First-principles data

rev-vdW-DF2//r2SCAN+rVV10 run on β-Si₃N₄(0001) with surface densities of 6.0 nm⁻² NH₂ and 6.0 nm⁻² NH, following replacement of 2.0 nm⁻² NH₂ with F, periodic surface cell, 1.50 nm² in area finished: shift of the vacuum level from the unmodified surface (against the potential deep in the slab) = 0.54 eV
rev-vdW-DF2//r2SCAN+rVV10 run on F-adsorbed GaN(101̄0) (θ = 2.0 F/nm², initially adsorbate-free surface), periodic surface cell, 0.99 nm² in area finished: shift of the vacuum level from the unmodified surface (against the potential deep in the slab) = 1.27 eV
HSE06//r2SCAN+rVV10 run on initially clean, siloxane-terminated α-quartz SiO₂(0001) with 4.9 O/nm² replaced by F (2 F per O), periodic surface cell, 1.44 nm² in area (remark: a rebuilt layer, which a real surface needn't reach) finished: shift of the vacuum level from the unmodified surface (against the potential deep in the slab) = 0.60 eV
HSE06//r2SCAN+rVV10 run on hydroxyl-terminated monoclinic-phase HfO₂(1̄11) carrying 2.3 singly coordinated and 2.3 bridging OH groups per nm², after 0.8 OH groups per nm² were each replaced by one F, periodic surface cell, 1.31 nm² in area finished: shift of the vacuum level from the unmodified surface (against the potential deep in the slab) = -0.03 eV
r2SCAN+rVV10 run on initially bare amorphous-phase InGaZnO₄ after a surface uptake of 5.2 × 10¹⁴ H atoms/cm², periodic surface cell, 1.16 nm² in area (remark: a rebuilt layer, which a real surface needn't reach; one patch of a glass that a learned potential made) finished: shift of the vacuum level from the unmodified surface (against the potential deep in the slab) = -0.90 eV
r2SCAN+rVV10 run on HCl-adsorbed rutile TiO₂(110) (surface density 7.8 HCl nm⁻², no preadsorbed species), periodic surface cell, 1.15 nm² in area (remark: a rebuilt layer, which a real surface needn't reach; sensitive to the slab's thickness) finished: shift of the vacuum level from the unmodified surface (against the potential deep in the slab) = 1.32 eV
rev-vdW-DF2//r2SCAN+rVV10 run on fluorinated α-Al₂O₃(0001) surface bearing 15.3 bridging F/nm², after 2.2 O/nm² were each substituted by 2 F, periodic surface cell, 1.37 nm² in area (remark: a rebuilt layer, which a real surface needn't reach) finished: shift of the vacuum level from the unmodified surface (against the potential deep in the slab) = 0.57 eV
rev-vdW-DF2//r2SCAN+rVV10 run on Cl-adsorbed Si(100) (θ = 6.8 Cl/nm², clean starting surface: p(2×2), buckled dimers), periodic surface cell, 1.18 nm² in area (remark: r2SCAN+rVV10 missed its lab check on level shifts) finished: shift of the vacuum level from the unmodified surface (against the potential deep in the slab) = 0.70 eV
rev-vdW-DF2//r2SCAN+rVV10 run on hydroxylated (0001) surface of wurtzite ZnO with 5.6 nm⁻² bridging OH, after F-for-OH exchange of 0.9 nm⁻², periodic surface cell, 1.08 nm² in area (remark: the polar slab has an unscreened field) finished: shift of the vacuum level from the unmodified surface (against the potential deep in the slab) = 0.42 eV
HSE06//r2SCAN+rVV10 run on O-adsorbed Ge(100) (θ = 6.3 O/nm², clean starting surface: p(2×2), buckled dimers), periodic surface cell, 1.28 nm² in area (remark: a rebuilt layer, which a real surface needn't reach; r2SCAN+rVV10 missed its lab check on level shifts) finished: shift of the vacuum level from the unmodified surface (against the potential deep in the slab) = 0.50 eV
rev-vdW-DF2//r2SCAN+rVV10 run on hydroxylated bixbyite In₂O₃(111) (3.4 bridging OH/nm²) after adsorption of 0.6 HCl/nm², periodic surface cell, 1.78 nm² in area (remark: a rebuilt layer, which a real surface needn't reach) finished: shift of the vacuum level from the unmodified surface (against the potential deep in the slab) = 0.35 eV
RPBE//r2SCAN+rVV10 run on initially clean AlN(101̄0) with 2.2 nm⁻² of N replaced, each by 3 Br, periodic surface cell, 0.93 nm² in area finished: shift of the vacuum level from the unmodified surface (against the potential deep in the slab) = 1.35 eV